First-principles data

Li3N [P6/mmm]; GGA-PBEsol (remark: doubtful); effective mass of electrons 0.31 mₑ
Al4GaAs5 [Cm]; r²SCAN; calculated maximum bandgap in the neighbourhood of the Fermi energy 1.567 eV; calculated E_gap (HOMO-LUMO) 1.567 eV
Ti2HfSrBa2O9 [P3m1], neutral Sr_i center, 30-site supercell; rSCAN (remark: doubtful); total magnetization of the cell 0.221 μ_B; max. atomic spin moment ms 0.382 μ_B
NiSbS [P213], (001) face, thickness t = 5.9 Å; GGA-PBE; work function Φ 4.5 eV
CuZr2 [I4/mmm], (001) surface, 5.5 Å film; DFT-LDA; work function Φ 4.1 eV
MgSiO3 [C2/m]; PBE+D3(BJ) (remark: doubtful: it includes the strain energy of another functional's geometry); ΔEf -2.7 eV/atom; vs lab value: MgSiO3 (enstatite, Pbca): formation enthalpy = -1549 kJ/mol (298 K)
Ti [Fm-3m], Sn substituting for Ti, 1 in 27; GGA-PBE; near-Fermi-level density of states (DOS, window half-width ≈ 0.4 eV) 1.574 states/eV per atom
TiHfN2 [Pmmn], (010) face, thickness t = 4.4 Å; GGA-PBEsol; work function Φ 2.8 eV
BiBa4Sb [I4mm], (100) face, thickness t = 10.7 Å; GGA-PBE; avg. NN distance rNN 3.545 Å; film thickness measured between the outermost atomic centers 9.800 Å; shortest interatomic distance 3.387 Å
Mo3ReTe8 [Pmm2], Sb substituting for Te (site 4 of 4), 3.12% Sb; rVV10; near-Fermi-level density of states (DOS, window half-width ≈ 0.4 eV) 0.333 states/eV per atom
HfSnO4 [Cmmm], (100) face, thickness t = 6.8 Å; DFT-LDA; calculated smallest valence-to-conduction band gap at the same k-point 1.779 eV
LiAuSn2 [P-3m1], Cd substituting for Li, 1 in 9; PET-OMat-S (machine-learned potential); ΔE_sub 0.7 eV
TiHf2Se3Te3 [Cm], freestanding sheet, layer number N = 1; r²SCAN; work function Φ 5.0 eV
GeAlAsSe [P4/mmm], (110) face, thickness t = 13.7 Å; PET-OMat-S (machine-learned potential); E_surf 0.2 J/m²
SnPt2S3Se3, neutral S vacancy (site 3 of 3) in a sheet, 27-atom cell; GGA-PBE; calculated maximum bandgap in the neighbourhood of the Fermi energy 0.743 eV; calculated E_gap (HOMO-LUMO) 0.276 eV
SeS3 [Im-3m]; DFT-LDA; bulk modulus K 98 GPa